Computed values

(Na, B)-codoped w-ZnO with Na on 16.7% and B on 16.7% of cation sites, stress-free, one quasi-random Zn32Na8B8O48 cell, single domain
functional: DFT-LDA
remark: the same calculation in r2SCAN+rVV10 missed its lab check
piezoelectric strain constant d$_{33}$: 13.7 pm/V
piezoelectric strain constant d$_{31}$: -5.3 pm/V
piezoelectric strain constant d$_{15}$: -11.1 pm/V
effective piezoelectric coefficient d33,f of a clamped film along c: 8.65 pm/V

(Na, In)-codoped w-ZnO with Na on 25% and In on 25% of cation sites, stress-free, one quasi-random Zn24Na12In12O48 cell, single domain
functional: r2SCAN meta-GGA
remark: the same calculation in r2SCAN+rVV10 missed its lab check; uncertain, as one strain is very soft; functionals disagree widely
piezoelectric strain constant d$_{33}$: 178.2 pm/V

HfO$_{2}$:(Ca,W) in the polar Pca2₁ phase, on 6.25% and 6.25% of cation sites respectively, stress-free, one quasi-random Hf28Ca2W2O64 cell, single domain, axis 1 the long one and 3 along the polarization as counted from fluorite
functional: r2SCAN meta-GGA
remark: not checked against measurements
piezoelectric strain constant d$_{33}$: -1.7 pm/V
piezoelectric strain constant d$_{31}$: -5.9 pm/V
piezoelectric strain constant d$_{32}$: -1.6 pm/V
piezoelectric strain constant d$_{15}$: -4.1 pm/V
piezoelectric strain constant d$_{24}$: 7.1 pm/V
effective piezoelectric coefficient d33,f of a clamped film along c: -3.70 pm/V

ZnS (wurtzite), Mg content 16.7% of cation sites, stress-free, one quasi-random Zn40Mg8S48 cell, single domain
functional: r2SCAN meta-GGA
remark: not checked against measurements
piezoelectric strain constant d$_{33}$: 2.9 pm/V
piezoelectric strain constant d$_{31}$: -1.7 pm/V
piezoelectric strain constant d$_{15}$: -4.8 pm/V
effective piezoelectric coefficient d33,f of a clamped film along c: 1.81 pm/V

HfO$_{2}$ (polar orthorhombic Pca2₁) doped with K on 6.25% of the cation sublattice and charge-balanced by vacancies on 4.69% of O sites, stress-free, one quasi-random Hf30K2O61 cell, single domain, axis 1 the long one and 3 along the polarization as counted from fluorite
functional: DFT (PBEsol)
remark: not checked against measurements; the polar phase is strongly distorted
piezoelectric strain constant d$_{33}$: -2.4 pm/V
piezoelectric strain constant d$_{31}$: -1.7 pm/V
piezoelectric strain constant d$_{32}$: -2.5 pm/V
piezoelectric strain constant d$_{15}$: -1.2 pm/V
piezoelectric strain constant d$_{24}$: 7.2 pm/V
effective piezoelectric coefficient d33,f of a clamped film along c: -3.71 pm/V